Relaxed structures from a DFT study of Cu on Zn's site at the perfect screw dislocation in ZnSe (F-43m)

They can include metastable forms and reference structures, such as a clean host or a free molecule. Learned potentials proposed many of the starting structures, and made any amorphous part.

Carriers that the clean core traps (288 Se and 288 Zn atoms, charge +1), relaxed in r2SCAN:
576
Lattice="21.2817 -19.6264 2.0022 20.5827 19.6264 -2.0039 0 0 16.0278" pbc="T T T"
Zn 30.059 10.239 -0.948
Se 13.792 9.337 -0.826
Zn 13.804 6.882 -0.704
Se 27.725 9.47 -0.742
Zn 16.109 10.15 -0.664
Se 16.109 12.601 -0.67
Se 20.76 9.392 -0.573
Zn 23.067 10.239 -0.595
Zn 25.377 13.527 -0.625
Se 18.46 6.088 -0.534
Se 25.415 6.189 -0.549
Zn 20.762 6.94 -0.498
Se 23.066 12.692 -0.548
Zn 18.413 13.444 -0.55
Zn 25.417 3.748 -0.377
Se 18.396 15.896 -0.412
Zn 20.691 16.747 -0.366
Se 23.137 2.877 -0.289
Zn 18.482 3.637 -0.348
Se 20.608 19.195 -0.094
Zn 33.815 0.294 -0.004
Zn 23.231 0.437 0.041
Se 20.956 -0.431 0.05
Se 27.848 -0.37 0.107
Zn 16.345 0.344 0.051
Se 14.084 -0.512 0.152
Zn 21.04 -2.879 0.321
Se 5.657 2.923 0.314
Se 25.719 -3.637 0.414
Zn 14.107 -2.932 0.541
Zn 28.049 -2.854 0.52
Zn 35.912 3.592 0.469
Zn 7.926 3.8 0.588
Se 33.61 2.735 0.69
Se 7.962 6.227 0.714
Se 30.405 -6.934 0.792
Zn 11.806 -6.17 0.915
Se 11.803 -3.732 0.938
Zn 31.236 6.967 0.944
Se 10.296 9.392 0.945
Zn 32.74 -6.169 1.045
Se 32.74 -3.727 1.017
Se 31.227 9.415 1.03
Zn 10.308 6.937 1.052
Se 9.47 -6.933 1.167
Zn 12.625 10.169 1.15
Se 12.675 2.724 1.309
Se 14.968 6.046 1.332
Se 28.893 6.236 1.253
Zn 26.554 10.28 1.281
Zn 14.941 13.407 1.325
Zn 7.104 -2.852 1.433
Zn 35.054 -2.942 1.418
Zn 28.853 3.812 1.377
Zn 17.278 6.884 1.449
Se 17.279 9.339 1.353
Se 24.242 9.442 1.402
Zn 19.585 10.187 1.426
Se 26.557 12.731 1.356
Se 4.777 -3.642 1.54
Zn 14.977 3.58 1.518
Se 21.939 6.141 1.515
Zn 24.239 6.993 1.455
Se 19.585 12.64 1.451
Zn 21.889 13.487 1.467
Se 26.59 2.923 1.639
Se 21.869 15.94 1.615
Se 19.671 2.831 1.686
Zn 21.96 3.693 1.693
Se 6.888 -0.376 1.823
Se 35.049 -0.532 1.89
Zn 37.303 0.345 1.926
Zn 2.299 0.438 1.913
Zn 19.791 0.39 2.027
Se 17.517 -0.472 2.076
Se 24.405 -0.393 2.071
Zn 12.784 0.288 2.057
Zn 26.662 0.502 2.067
Se 20.019 -16.794 2.281
Zn 22.309 -15.933 2.267
Se 22.221 -3.683 2.344
Zn 8.99 0.635 2.255
Zn 4.482 3.746 2.331
Se 22.286 -13.483 2.447
Zn 17.571 -2.919 2.362
Zn 24.524 -2.845 2.385
Se 37.126 2.778 2.41
Zn 17.632 -12.733 2.52
Zn 24.587 -12.633 2.506
Zn 19.936 -9.435 2.537
Se 19.935 -6.98 2.511
Zn 22.241 -6.138 2.494
Se 15.279 -3.761 2.535
Se 15.321 -13.571 2.644
Se 17.628 -10.277 2.612
Se 24.591 -10.182 2.561
Se 26.909 -6.895 2.607
Zn 15.288 -6.205 2.641
Se 29.246 -3.629 2.583
Se 9.137 3.008 2.617
Zn 26.903 -9.349 2.683
Zn 12.979 -9.45 2.82
Zn 29.238 -6.095 2.759
Se 31.726 -0.452 2.756
Zn 32.458 3.633 2.786
Se 12.972 -7.002 2.889
Se 32.411 6.092 2.886
Zn 10.65 -2.855 2.97
Zn 31.589 -2.853 3.001
Se 33.903 -7.009 3.078
Se 11.476 6.085 3.102
Zn 30.056 10.245 3.068
Zn 8.303 -6.091 3.209
Se 10.781 -0.454 3.218
Zn 11.518 3.626 3.217
Se 13.79 9.334 3.181
Se 30.071 3.011 3.346
Zn 13.803 6.88 3.303
Zn 27.712 7.034 3.275
Se 27.723 9.475 3.267
Zn 16.109 10.143 3.342
Se 16.112 12.59 3.334
Se 36.219 -3.778 3.429
Se 8.307 -3.628 3.378
Se 20.759 9.392 3.434
Zn 23.066 10.239 3.412
Zn 25.377 13.527 3.382
Se 18.459 6.089 3.473
Se 25.412 6.189 3.458
Zn 20.761 6.94 3.508
Se 23.066 12.692 3.459
Zn 18.414 13.44 3.457
Zn 38.508 -2.924 3.606
Zn 3.588 -2.844 3.576
Se 16.188 2.778 3.574
Zn 25.414 3.747 3.631
Se 18.401 15.889 3.593
Zn 20.693 16.745 3.64
Zn 29.919 0.638 3.689
Se 23.134 2.876 3.717
Zn 18.481 3.637 3.658
Se 38.462 -0.479 3.904
Se 3.463 -0.394 3.884
Zn 40.732 0.39 3.944
Zn 5.717 0.502 3.877
Se 20.611 19.192 3.917
Zn 33.707 0.287 3.96
Zn 23.234 0.436 4.042
Se 20.958 -0.431 4.054
Se 27.821 -0.378 4.126
Zn 16.344 0.344 4.056
Se 23.483 -16.748 4.25
Se 14.083 -0.512 4.159
Zn 18.835 -15.986 4.319
Zn 21.04 -2.88 4.328
Se 5.657 2.922 4.322
Se 18.744 -3.728 4.375
Se 25.71 -3.642 4.422
Se 18.81 -13.533 4.502
Se 25.76 -13.438 4.511
Zn 21.113 -12.684 4.463
Se 21.109 -10.231 4.537
Se 23.416 -6.933 4.51
Zn 18.762 -6.18 4.514
Zn 14.107 -2.932 4.548
Zn 28.038 -2.856 4.527
Zn 35.913 3.577 4.47
Zn 16.459 -9.469 4.63
Zn 23.416 -9.388 4.558
Se 16.457 -7.017 4.634
Zn 25.727 -6.101 4.587
Zn 7.925 3.799 4.596
Zn 14.156 -12.739 4.681
Zn 28.063 -12.602 4.7
Se 28.072 -10.158 4.706
Se 33.607 2.724 4.692
Se 7.961 6.226 4.721
Se 14.143 -10.285 4.796
Se 30.403 -6.939 4.8
Zn 30.407 -9.394 4.916
Zn 11.806 -6.17 4.923
Se 11.802 -3.732 4.945
Zn 31.245 6.94 4.935
Se 32.737 -3.736 5.026
Se 10.294 9.389 4.953
Se 31.229 9.395 5.031
Zn 32.739 -6.174 5.054
Zn 10.308 6.935 5.059
Se 9.469 -6.929 5.178
Zn 12.624 10.166 5.158
Se 12.675 2.724 5.316
Se 14.968 6.046 5.339
Se 28.894 6.232 5.255
Zn 26.551 10.282 5.29
Zn 14.942 13.395 5.326
Zn 7.104 -2.852 5.44
Zn 35.049 -2.943 5.421
Zn 28.858 3.807 5.369
Se 17.277 9.339 5.363
Se 24.24 9.443 5.409
Zn 19.584 10.187 5.434
Se 26.556 12.733 5.364
Se 4.776 -3.642 5.547
Zn 14.977 3.58 5.525
Se 21.937 6.14 5.522
Zn 17.278 6.885 5.457
Zn 24.236 6.994 5.462
Se 19.583 12.64 5.46
Zn 21.888 13.486 5.475
Se 26.59 2.924 5.645
Se 21.867 15.939 5.624
Se 19.668 2.83 5.692
Zn 21.956 3.692 5.699
Se 35.022 -0.53 5.832
Se 6.888 -0.376 5.83
Zn 37.279 0.335 5.928
Zn 2.3 0.438 5.922
Zn 19.788 0.389 6.03
Se 17.514 -0.474 6.082
Se 24.392 -0.395 6.08
Zn 12.784 0.287 6.065
Zn 26.644 0.503 6.076
Se 20.019 -16.795 6.292
Zn 22.308 -15.934 6.276
Zn 8.99 0.635 6.263
Zn 4.48 3.745 6.339
Se 22.216 -3.686 6.352
Zn 17.569 -2.92 6.369
Zn 24.519 -2.847 6.393
Se 37.115 2.771 6.422
Se 22.286 -13.485 6.456
Zn 17.627 -12.738 6.527
Zn 24.587 -12.635 6.514
Zn 19.934 -9.437 6.545
Se 19.933 -6.982 6.519
Zn 22.238 -6.14 6.502
Se 15.278 -3.763 6.542
Se 15.319 -13.581 6.65
Se 17.626 -10.281 6.619
Se 24.59 -10.184 6.568
Se 26.906 -6.898 6.614
Zn 15.286 -6.208 6.648
Se 29.241 -3.632 6.588
Se 9.138 3.008 6.624
Zn 26.901 -9.351 6.69
Zn 12.976 -9.455 6.827
Zn 29.235 -6.096 6.764
Se 31.731 -0.461 6.802
Zn 32.463 3.619 6.796
Se 12.971 -7.007 6.896
Se 32.411 6.082 6.891
Zn 10.65 -2.855 6.977
Zn 31.586 -2.864 7.008
Se 33.901 -7.014 7.087
Se 11.476 6.085 7.109
Zn 30.059 10.235 7.069
Zn 8.302 -6.09 7.219
Se 10.781 -0.454 7.226
Zn 11.519 3.626 7.225
Se 13.791 9.334 7.189
Se 30.066 3.014 7.345
Zn 13.804 6.88 7.31
Zn 27.713 7.032 7.276
Se 27.723 9.473 7.272
Se 16.108 12.598 7.347
Se 36.228 -3.796 7.414
Se 8.307 -3.627 7.386
Se 20.759 9.392 7.442
Zn 16.108 10.149 7.352
Zn 23.065 10.239 7.42
Zn 25.375 13.527 7.391
Se 18.459 6.088 7.481
Se 25.41 6.19 7.463
Zn 20.762 6.939 7.516
Se 23.065 12.692 7.467
Zn 18.41 13.444 7.464
Zn 38.507 -2.923 7.606
Zn 3.586 -2.845 7.584
Se 16.188 2.777 7.582
Zn 25.408 3.749 7.632
Se 18.394 15.894 7.603
Zn 20.687 16.745 7.647
Zn 29.908 0.645 7.675
Se 23.129 2.877 7.722
Zn 18.481 3.636 7.666
Se 38.453 -0.483 7.901
Se 3.463 -0.394 7.893
Zn 40.719 0.387 7.947
Zn 5.717 0.501 7.884
Se 20.605 19.193 7.921
Zn 33.757 0.227 7.975
Zn 23.219 0.436 8.046
Se 20.947 -0.434 8.061
Se 27.815 -0.377 8.13
Zn 16.345 0.343 8.064
Se 14.084 -0.513 8.166
Se 23.481 -16.749 8.259
Zn 18.824 -15.993 8.328
Zn 21.036 -2.882 8.335
Se 5.657 2.922 8.329
Se 18.741 -3.731 8.383
Se 25.709 -3.643 8.43
Se 18.806 -13.538 8.509
Se 25.759 -13.439 8.519
Zn 21.108 -12.687 8.47
Se 21.107 -10.234 8.544
Se 23.415 -6.935 8.518
Zn 18.76 -6.183 8.521
Zn 28.037 -2.855 8.531
Zn 35.895 3.571 8.484
Zn 16.457 -9.473 8.637
Zn 23.415 -9.389 8.565
Se 16.455 -7.021 8.641
Zn 25.727 -6.102 8.594
Zn 14.107 -2.933 8.555
Zn 7.926 3.8 8.603
Zn 14.155 -12.747 8.687
Zn 28.062 -12.603 8.707
Se 28.071 -10.159 8.714
Se 33.6 2.7 8.706
Se 7.962 6.227 8.729
Se 14.142 -10.291 8.803
Se 30.401 -6.941 8.805
Zn 30.406 -9.396 8.923
Zn 11.805 -6.172 8.93
Zn 31.246 6.936 8.938
Se 11.802 -3.734 8.952
Se 32.745 -3.739 9.029
Se 10.296 9.392 8.96
Se 31.229 9.391 9.036
Zn 32.735 -6.172 9.06
Zn 10.308 6.937 9.066
Se 9.469 -6.936 9.182
Zn 12.626 10.168 9.164
Se 12.676 2.724 9.323
Se 14.968 6.046 9.347
Se 28.892 6.234 9.258
Zn 26.552 10.28 9.296
Zn 14.941 13.416 9.34
Zn 7.103 -2.851 9.448
Zn 35.074 -2.92 9.385
Zn 28.845 3.812 9.361
Se 17.277 9.341 9.37
Se 24.241 9.442 9.416
Zn 19.584 10.188 9.442
Se 26.556 12.731 9.37
Zn 14.978 3.58 9.532
Se 21.938 6.14 9.53
Zn 17.278 6.886 9.464
Zn 24.238 6.993 9.469
Se 19.583 12.642 9.467
Zn 21.887 13.487 9.483
Se 4.775 -3.642 9.555
Se 26.58 2.925 9.647
Se 21.866 15.94 9.631
Se 19.67 2.83 9.701
Zn 21.958 3.692 9.708
Se 6.889 -0.376 9.838
Se 34.985 -0.579 9.865
Zn 37.208 0.289 9.913
Zn 2.296 0.437 9.928
Zn 19.789 0.389 10.041
Se 17.515 -0.474 10.09
Se 24.375 -0.399 10.082
Zn 12.785 0.287 10.072
Zn 26.619 0.504 10.069
Se 20.011 -16.799 10.301
Zn 22.3 -15.936 10.284
Zn 8.991 0.636 10.27
Zn 4.481 3.746 10.345
Se 22.213 -3.688 10.359
Zn 17.569 -2.921 10.377
Zn 24.516 -2.85 10.399
Se 37.097 2.747 10.429
Se 22.283 -13.486 10.463
Zn 17.623 -12.743 10.534
Zn 24.584 -12.635 10.521
Se 19.931 -6.985 10.526
Zn 22.236 -6.143 10.509
Se 15.277 -3.764 10.55
Se 17.624 -10.285 10.626
Se 24.59 -10.184 10.575
Zn 19.931 -9.44 10.552
Se 26.91 -6.895 10.62
Se 29.253 -3.624 10.591
Se 9.139 3.008 10.631
Se 15.315 -13.586 10.658
Zn 26.902 -9.349 10.696
Zn 15.285 -6.209 10.655
Zn 12.976 -9.459 10.833
Zn 29.24 -6.09 10.768
Se 31.767 -0.425 10.837
Zn 32.439 3.601 10.776
Se 12.97 -7.01 10.903
Se 32.405 6.071 10.896
Zn 10.65 -2.855 10.983
Zn 31.601 -2.841 10.995
Se 33.906 -7.011 11.091
Se 11.477 6.086 11.116
Zn 30.059 10.238 11.072
Zn 8.302 -6.092 11.223
Se 10.782 -0.455 11.232
Zn 11.519 3.627 11.232
Se 13.792 9.336 11.196
Se 30.046 3.001 11.334
Zn 13.804 6.881 11.318
Zn 27.715 7.03 11.283
Se 27.724 9.472 11.279
Se 36.216 -3.772 11.434
Se 8.307 -3.629 11.392
Se 20.76 9.392 11.449
Zn 16.108 10.15 11.359
Zn 23.067 10.239 11.427
Se 16.109 12.6 11.354
Zn 25.377 13.527 11.397
Se 18.46 6.089 11.488
Se 25.413 6.189 11.472
Zn 20.762 6.94 11.523
Se 23.066 12.692 11.473
Zn 18.412 13.444 11.472
Zn 38.499 -2.923 11.621
Zn 3.586 -2.845 11.591
Zn 29.843 0.622 11.584
Se 16.189 2.778 11.589
Zn 25.412 3.747 11.643
Se 18.396 15.895 11.61
Se 23.134 2.876 11.733
Zn 18.482 3.637 11.673
Zn 20.69 16.747 11.654
Se 38.441 -0.474 11.897
Se 3.461 -0.394 11.899
Zn 40.714 0.387 11.95
Zn 5.716 0.502 11.891
Se 20.603 19.195 11.925
Se 20.953 -0.433 12.072
Se 27.78 -0.389 12.123
Zn 16.345 0.344 12.072
Zn 23.227 0.436 12.062
Se 14.084 -0.513 12.173
Se 23.481 -16.749 12.264
Zn 18.804 -16.003 12.336
Zn 21.037 -2.882 12.343
Se 5.658 2.923 12.335
Se 18.742 -3.731 12.39
Se 25.708 -3.647 12.436
Se 18.799 -13.546 12.517
Se 25.76 -13.437 12.525
Zn 21.103 -12.692 12.477
Se 23.414 -6.937 12.524
Zn 18.759 -6.183 12.528
Zn 28.035 -2.861 12.529
Zn 35.9 3.553 12.482
Se 21.105 -10.237 12.551
Zn 16.455 -9.475 12.644
Zn 23.412 -9.392 12.572
Se 16.455 -7.022 12.648
Zn 25.726 -6.106 12.6
Zn 14.107 -2.933 12.562
Zn 33.164 0.348 12.635
Zn 7.926 3.801 12.609
Zn 14.148 -12.751 12.692
Zn 28.063 -12.6 12.713
Se 28.074 -10.155 12.72
Se 7.962 6.228 12.735
Se 14.139 -10.295 12.81
Se 30.405 -6.933 12.812
Se 33.536 2.8 12.782
Zn 30.408 -9.39 12.929
Zn 11.805 -6.171 12.935
Zn 31.245 6.943 12.939
Se 11.802 -3.733 12.959
Se 32.753 -3.734 13.024
Se 10.296 9.394 12.966
Se 31.228 9.398 13.041
Zn 32.744 -6.178 13.064
Zn 10.309 6.939 13.073
Se 9.469 -6.935 13.188
Zn 12.627 10.17 13.172
Se 12.676 2.725 13.33
Se 28.897 6.229 13.265
Zn 26.554 10.279 13.303
Zn 14.942 13.416 13.345
Zn 35.058 -2.931 13.426
Zn 28.857 3.805 13.369
Se 14.968 6.047 13.353
Se 17.278 9.341 13.376
Se 24.242 9.442 13.423
Zn 19.585 10.188 13.448
Se 26.557 12.731 13.377
Zn 7.103 -2.852 13.454
Zn 14.978 3.58 13.539
Se 21.939 6.14 13.536
Zn 17.278 6.886 13.471
Zn 24.239 6.993 13.476
Se 19.584 12.642 13.473
Zn 21.889 13.487 13.489
Se 4.776 -3.642 13.561
Se 21.867 15.941 13.637
Se 19.671 2.83 13.708
Se 26.592 2.924 13.658
Zn 21.96 3.692 13.716
Se 6.888 -0.376 13.844
Se 35.046 -0.519 13.902
Zn 2.295 0.438 13.934
Zn 37.302 0.366 13.922
Zn 19.79 0.39 14.049
Se 17.516 -0.473 14.098
Se 24.394 -0.395 14.097
Zn 12.784 0.288 14.079
Zn 26.645 0.506 14.094
Se 20.014 -16.797 14.302
Zn 22.304 -15.935 14.287
Zn 8.99 0.636 14.276
Se 22.218 -3.686 14.366
Zn 17.57 -2.92 14.384
Zn 24.521 -2.847 14.407
Se 37.119 2.785 14.435
Zn 4.482 3.746 14.351
Se 22.285 -13.485 14.469
Zn 17.615 -12.746 14.538
Zn 24.586 -12.634 14.527
Se 19.932 -6.985 14.532
Zn 22.238 -6.141 14.515
Se 17.623 -10.287 14.632
Se 24.592 -10.182 14.582
Zn 19.93 -9.441 14.557
Se 26.912 -6.892 14.627
Se 15.278 -3.762 14.556
Se 29.255 -3.618 14.598
Se 9.138 3.009 14.637
Se 15.305 -13.596 14.664
Zn 26.904 -9.347 14.703
Zn 15.286 -6.207 14.661
Zn 12.976 -9.454 14.838
Zn 29.242 -6.089 14.778
Se 31.787 -0.438 14.834
Zn 32.444 3.705 14.844
Se 12.971 -7.006 14.909
Se 32.404 6.143 14.925
Zn 10.65 -2.855 14.99
Zn 31.609 -2.883 14.993
Se 33.905 -7.007 15.1
Se 11.477 6.086 15.122
Zn 8.303 -6.091 15.229
Se 10.781 -0.454 15.239
Zn 11.519 3.627 15.238
Zn 27.718 7.028 15.291
Se 36.217 -3.767 15.448
Se 8.308 -3.628 15.398
Se 30.065 3.046 15.366
Zn 38.507 -2.919 15.625
Zn 3.587 -2.844 15.598
Se 16.189 2.778 15.596
Zn 29.919 0.685 15.66
Se 38.45 -0.471 15.914
Se 3.461 -0.393 15.904
Zn 5.716 0.502 15.897
Zn 40.725 0.391 15.96
Se 23.482 -16.748 16.269
Zn 18.833 -15.983 16.337
Se 18.745 -3.727 16.396
Se 18.806 -13.532 16.521
Se 25.761 -13.437 16.531
Zn 21.11 -12.683 16.482
Se 23.419 -6.931 16.531
Zn 18.763 -6.179 16.534
Se 21.109 -10.23 16.557
Zn 16.461 -9.466 16.65
Zn 23.417 -9.386 16.578
Zn 25.731 -6.098 16.607
Zn 14.161 -12.732 16.7
Zn 28.064 -12.6 16.72
Se 28.074 -10.156 16.727
Se 16.458 -7.016 16.654
Se 14.146 -10.279 16.816
Zn 30.408 -9.391 16.936
